DFT results

PBEsol predicts that Y4CoNi3Sb4 (P-43m) has an energy of formation of -0.87 eV per atom.